Simulation summary

Q: What does r2SCAN give for Co₈FeHf₃ (R3̄m)?
A: The largest atom-resolved magnetic moment is 2.55 μ_B, the magnetisation μ0M is 0.88 T, the magnitude of the spin polarisation P at the Fermi energy is 52 % and the lowest energy among non-FM spin configurations, referenced to FM is 43 meV per magnetic atom.

Q: What does HSE06 give for Tl4V2O7 (P-3m1)?
A: The theoretical smallest direct gap is 3.29 eV.

Q: What does r2SCAN+rVV10 give for BMoTi (Cmcm)?
A: The ΔEf is -0.64 eV per atom.

Q: What does r2SCAN give for BiKTe₂ (R3̄m)?
A: The ΔEf is -0.74 eV per atom.

Q: What does HSE06 give for elpasolite AgBiCl₆Cs₂?
A: The theoretical smallest direct gap is 3.84 eV.

Task: estimate the G0W0@r2SCAN result for Ca₃N₃V (Cmcm).
Answer: theoretical direct QP gap (G₀W₀+SOC) 1.68 eV and theoretical energy difference between the lowest direct and fundamental quasiparticle gaps (G₀W₀ including spin–orbit coupling) 0.00 eV

Task: estimate the HSE06 result for Ba₇CaO₈₈Ta₃₂ (P312).
Answer: theoretical E_gap 5.01 eV

Task: estimate the r2SCAN result for the (131) surface of Bi₂O₆Te (Cmce).
Answer: ionization potential 6.81 eV

Task: estimate the r2SCAN result for the (0001) surface of H₆MgSr₂ (P3̄m1).
Answer: surface energy γ 0.50 J/m2

Q: What does r2SCAN give for a neutral Cu vacancy in CuCd2GaS4 (Pmn21)?
A: The change in net spin moment caused by a single vacancy is 0.00 μ_B.

Q: What does r2SCAN+U give for the neutral point defect Va_{Cr} in Cr₂O₃ (R3̄c) (Cr-rich)?
A: The ΔEf is 6.86 eV.

Q: What does r2SCAN give for Cu₆MoSe₈Ti (P4̄2m)?
A: The K0 is 39 GPa.